formula & space group & functional & formation enthalpy [eV/atom] \\
\hline
Pb2AlTaO6 & P4/mmm & PBEsol & -2.28 \\